cubic ordered AlSb0.75As0.25 in No. 215, C_i defect, an ordered alloy, with the pure elements as reservoirs / rev-vdW-DF2 with HSE06 band edges (remark: a lower state may be missing; not checked against measurements) / formation energy ΔEf with the Fermi level at the center of the bandgap: 3.69 eV / most stable charge state with the Fermi level at midgap: 0.00 e
the gas-phase abstraction Ni(tmeda)Cl2 + F → Ni(CH3N(CH3)CH2CHN(CH3)CH3)Cl2 + HF, tmeda: tetramethylethylenediamine / transition-state theory with Eckart tunneling on ωB97M-V//ωB97X-D3(BJ) (remark: not checked against measurements; in ωB97M-V at 300 °C it's limited by collisions, so only an upper bound; spin-contaminated; part of the path wasn't followed, so the barrier may be higher; overstated, as the saddle lies below the reactants) / base-10 logarithm of the limiting high-pressure rate constant k∞ in cm³ molecule⁻¹ s⁻¹ at 100 °C: -9.3 / base-10 logarithm of the limiting high-pressure rate constant k∞ in cm³ molecule⁻¹ s⁻¹ at 200 °C: -9.2 / base-10 logarithm of the limiting high-pressure rate constant k∞ in cm³ molecule⁻¹ s⁻¹ at 300 °C: -9.2 / base-10 logarithm of the limiting high-pressure rate constant k∞ in cm³ molecule⁻¹ s⁻¹ at 400 °C: -9.2
cubic ordered Mg0.125Zn0.875Se in No. 216, Ag_Mg defect, an ordered alloy / r2SCAN meta-GGA / net atomic charge of Ag from Bader analysis, defect charge state -1: 0.28 e
cubic molybdenum in No. 229, F_Mo–F_Mo pair (both F atoms off-center), 108-site supercell, 2.30 Å apart, on lattice sites 3.15 Å apart, sharing 2 host neighbours, one F beside 4 Mo, one F beside 5 Mo / r2SCAN meta-GGA (remark: this method missed its lab check on indium's pairs in Cu and Ag; may include binding to the vacancy beside F; the interaction reaches far, so further shells and periodic images may matter) / binding energy (positive for attraction): 1.517 eV
cubic lanthanum oxide, Sn_La defect, on the 8a site with 6 O neighbours at a mean 2.45 Å, with the pure elements as reservoirs / r²SCAN with HSE06 band edges (remark: not checked against measurements) / formation energy ΔEf with the Fermi level at the center of the bandgap: 5.19 eV / most stable charge state with the Fermi level at midgap: 1 e
a-GaZnO (Ga:Zn = 2:1), Zn atom (with a share of the trapped electrons; neighbours O at 2.06, 2.09 and 2.10 Å; nearest metal Ga at 2.41 Å; 1.31 Å from the defect) at an O vacancy (charge 0; the missing O was bonded to 2 Ga and 1 Zn; nearest metals Zn at 1.3 Å, Ga at 1.6 Å, Ga at 2.8 Å, Ga at 3.2 Å and Ga at 3.5 Å) / r2SCAN meta-GGA (remark: such values missed their lab check; a learned potential made the glass; includes a lasting rearrangement of the glass) / zinc-67 quadrupolar coupling C_Q: -18.1 MHz / electric field gradient asymmetry parameter: 0.36
β-Si3N4(0001) with surface densities of 6.0 NH2/nm² and 6.0 NH/nm², etch step F2(g) → 2 F (near the surface, with no covalent bond to it), with none of the surface's bonds parted, where those two aren't free atoms, but lie 2.0 Å apart as the molecule's anion (the first reaction of F2 near the Si-N back bond of (*N)2SiF2; once the site has reacted with 1 HF; the site also has a dative bond to *NH2), 1.50 nm² cell / HSE06-D3(BJ)//r²SCAN+rVV10 (remark: not checked against measurements; its electronic state is in doubt; the gas has taken charge in one state, which semilocal DFT tends to put too low) / ΔE from the separated reactants to the product: -0.62 eV
an O vacancy near the interface of SiO2 on the polar faces of 4H-SiC, 3.1 Å into the amorphous SiO2 from interface 1, the Si face, (0001), of 4H-SiC against SiO2, total charge 0, reaction: Si-Si + a free H atom → Si• + H-Si, or a bridge of H / r²SCAN + harmonic transition-state theory (remark: one path at one site in one model; only H's modes are counted, with one too many at the saddle; no tunnelling; not checked against measurements) / reverse-rate isotope ratio, H over D, at T = 125 °C: 1.8 / reverse-rate isotope ratio, H over D, at T = 400 °C: 1.3
SiFCH3 on (110)-oriented tetragonal MoSi2 with a mixed Mo/Si terminating layer / RPBE//rev-vdW-DF2 (remark: the same calculation in rev-vdW-DF2 missed its lab check) / reaction energy of formation from gaseous CH4, SiH4, HF and H2: -0.94 eV
polar orthorhombic (Pca21) Hf0.5Zr0.5O2 with N on 3.12% of the anion sites and compensating vacancies on 1.56% of the O sites, (001) film at -2% biaxial strain, one quasi-random Hf16Zr16O61N2 cell / r²SCAN+rVV10 / mean Bader net atomic charge on hafnium: 2.71 e / mean Bader net atomic charge on zirconium: 2.67 e / mean Bader net atomic charge on oxygen: -1.35 e / mean Bader net atomic charge on nitrogen: -1.70 e
α-quartz SiO2 in P3221, Ga on Si's site next to Zr on Si's site, charge 0, spin 1/2, about C1 symmetry, nucleus: Zr with 4 O at 1.90 to 2.05 Å, part of the defect, 2.05 Å from the atom with the most spin / DD-PBE0 on HSE06 geometries (remark: HSE06, which gave the structure, may spread the hole too far) / quadrupole interaction constant eQV_zz/h for zirconium-91: 23.2 MHz / Voronoi spin population of the atom: -0.005 electrons
thermal (plasma-free) ALD of Ru on Ru(0001), RuH2(PF3)4 + CH3CH2OH chemistry, doses: 10 Pa for 2 s then 100 Pa for 10 s, with 5 s purges / a mean-field microkinetic model on optB88-vdW//rev-vdW-DF2 (worse than guessing on published processes) (remark: this model missed its lab check; unlimited, CVD-like growth from an endless supply of gas) / net areal density of Ru atoms added per cycle at 300 °C: 0.43 atoms/nm²
polar orthorhombic (Pca21) ZrO2 with Sc on 3.12% of the cation sites and V on 3.12% of the cation sites, stress-free, one quasi-random Zr30ScVO64 cell / DFT-LDA (remark: not checked against measurements) / calculated Eg (counting any defect levels): 1.68 eV
pristine palladium (111) substrate, O atom (in C5MoO5; bonded to C and Mo) of reacted Mo(CO)6 (split into C5MoO5 (on Pd) and CO (on Pd)), coverage 0.95 per nm² / r²SCAN ΔSCF on r²SCAN+rVV10 geometries (remark: its lab check passed, but had no case like this; other products may be lower) / O 1s binding energy (referenced to the Fermi level, calibrated to one measured line): 531.10 eV
H_i near the Al2O3/GaAs(001) interface with As termination, 1.0 Å into the GaAs from interface 2, the lower As-terminated (001) face of GaAs against Al2O3, bonded to 1 As at charge +1, bonded to 1 As at charge -1 / HSE06 hybrid DFT (remark: one site in one model) / spin-only total magnetic moment of the supercell, charge state +1: 0.00 Bohr magnetons / shortest bond length of the H atom, to As, charge state +1: 1.522 angstrom / IAO-based partial atomic charge on H at total charge +1: -0.02 e
gas-phase ligand exchange MoCp2Cl2 + AlCl3 → MoCpCl3 + AlCpCl2 / ωB97M-V//ωB97X-D3(BJ) / Eckart tunneling correction factor at 100 °C for the highest transition state on the triplet path: 1 / Eckart tunneling correction factor at 200 °C for the highest transition state on the triplet path: 1 / Eckart tunneling correction factor at 300 °C for the highest transition state on the triplet path: 1 / Eckart tunneling correction factor at 400 °C for the highest transition state on the triplet path: 1